First-principles data

| crystal | space group | theory | result |
|---|---|---|---|
| RbAgThTe3 | Cmcm | r2SCAN+rVV10 | minimum silver–tellurium bond distance d_min 2.79 Å; minimum thorium–tellurium bond distance d_min 3.14 Å; minimum rubidium–tellurium bond distance d_min 3.63 Å |
| PbBiO2Br | Cmcm | r2SCAN meta-GGA | minimum bismuth–oxygen bond distance d_min 2.23 Å; minimum lead–oxygen bond distance d_min 2.45 Å; minimum lead–bromine bond distance d_min 3.39 Å |